The (112̄0) surface of Si₂CGe (P3m1, no. 156) (6.9 Å thick film) was studied in GGA-PBEsol, where its electron affinity χ equals 4.36 eV.

Within GGA-PBE, a zinc-on-aluminum substitution in ordered In₁.₅Al₀.₅O₃ (R3, no. 146) (1 in every 4 substituted) is found to have a calculated widest gap in the density of states around E_F of 1.336 eV and a calculated electronic gap between occupied and empty levels of 0.000 eV.

Within DFT-LDA, a phosphorus-on-selenium substitution (next to 3 Ti) in TiMoS₂Se₂ (P3m1, no. 156) (1 in every 8 substituted) is found to have an electronic density of states near the Fermi level (within about 0.4 eV) of 0.319 states/eV per atom.

Within r²SCAN, the (100) surface of WGeSi (I4mm, no. 107) (9.9 Å thick film) (remark: doubtful: it includes the strain energy of another functional's geometry) is found to have a specific surface energy of 2.44 J/m2.

TiSnS4 (P2/m) was studied in rVV10 (remark: doubtful: it includes the strain energy of another functional's geometry), where its formation energy from the elements equals -0.89 eV atom⁻¹.

Within r²SCAN, the (110) surface of half-Heusler NiMnSb (F-43m) (4.1 Å film) is found to have an electronic density of states near the Fermi level (within about 0.2 eV) of 0.643 states/eV per atom, a spin polarisation near the Fermi level of 38.70 % and a highest spin moment of any atom of 4.053 μB.

A (0001) film of SiO2 (about 7 Å thick) was studied in GGA-PBE, where its electron affinity χ equals 4.97 eV.

Within GGA-PBEsol, TiMoSi₂ (titanium molybdenum silicide) (P6̄m2, no. 187) is found to have an electronic density of states near the Fermi level (within about 0.2 eV) of 0.513 states/eV per atom, a mean magnitude of the group velocity on the Fermi surface of 4.081 10⁵ m/s, a Hill shear modulus of 88.46 GPa, a Young's modulus (Voigt–Reuss–Hill average) of 226.9 GPa, a C11 of 231.7 GPa and a C12 of 108.7 GPa.

A neutral O vacancy (4-fold site) in hexagonal La2O3 (P-3m1) (30-atom cell, La-rich) was studied in MACE-MPA-0 (machine-learned potential), where its E_form equals 0.01 eV.

Within GGA-PBEsol, the (001) surface of ScLuO₃ (scandium lutetium oxide) (C2/m, no. 12) (11.7 Å thick film) is found to have an electron affinity χ of 2.23 eV.

L10 PdZn (P4/mmm, no. 123) was studied in r²SCAN, where its calculated electronic band gap equals 0.00 eV.

Within GGA-PBEsol, the (11-20) surface of TiTaC2 (R-3m) (9.3 Å film) is found to have a vacuum work function of 4.07 eV.